DFT results

formula & symmetry & method & shear modulus [GPa] & Young's modulus [GPa] \\
\hline
orthorhombic LaNi$_{4}$Ge & Cmmm, no. 65 & r2SCAN & 54 & 144 \\
trigonal La$_{2}$Mg$_{7}$ & P$\bar{3}$m1, no. 164 & r2SCAN+rVV10 & 25 & 61 \\
monoclinic NaAlTe$_{3}$ & P2$_{1}$/c, no. 14 & r2SCAN+rVV10 & 7 & 18 \\
tetragonal Sr$_{7}$In$_{3}$O$_{2}$ & I4/mmm, no. 139 & r2SCAN & 12 & 31 \\
DyPd5Ge & P4/mmm & r2SCAN & 58 & 155 \\
hexagonal Ba$_{4}$Ta$_{2}$O$_{9}$ & P6$_{3}$/m, no. 176 & r2SCAN & 35 & 91 \\
monoclinic Ca$_{2}$P$_{6}$O$_{17}$ & P2$_{1}$, no. 4 & r2SCAN+rVV10 & 22 & 56 \\
Ga4GeSb2Se & I-42m & r2SCAN+rVV10 & 35 & 87 \\
Bi2MgSnO6 & P21/c & r2SCAN & 69 & 179 \\
orthorhombic YPS & Pnma, no. 62 & r2SCAN & 56 & 137 \\
rhombohedral Tl$_{3}$S$_{4}$ & R$\bar{3}$m, no. 166 & r2SCAN+rVV10 & 16 & 42 \\
triclinic Zr$_{8}$Nb$_{7}$MoC$_{16}$ & P$\bar{1}$, no. 2 & r2SCAN & 196 & 475 \\
monoclinic YAgTe$_{2}$ & C2/m, no. 12 & r2SCAN+rVV10 & 17 & 45 \\
cubic Ca$_{3}$PI$_{3}$ & I4$_{1}$32, no. 214 & r2SCAN & 17 & 42 \\
orthorhombic Tb$_{3}$ThN$_{4}$ & Cmmm, no. 65 & r2SCAN & 114 & 280 \\
CaLa2SnO6 & R-3 & r2SCAN & 56 & 143 \\
hexagonal Pd$_{5}$GeSb & P6$_{3}$, no. 173 & r2SCAN+rVV10 & 34 & 96 \\
Co2PdPt3 & P4/mmm & r2SCAN & 93 & 246 \\
Cu2CdGeTe3Se & Cm & r2SCAN+rVV10 & 23 & 61 \\
tetragonal La$_{8}$Ge$_{5}$Bi & I$\bar{4}$, no. 82 & r2SCAN & 29 & 73 \\
orthorhombic Hf$_{2}$CuN & Cmcm, no. 63 & PBEsol & 91 & 234 \\
tetragonal CsZnP & P4/nmm, no. 129 & r2SCAN & 16 & 38 \\
K2PbO2 & P-1 & r2SCAN+rVV10 & 14 & 36 \\
tetragonal Nb$_{8}$Os & I4/mmm, no. 139 & r2SCAN & 48 & 134 \\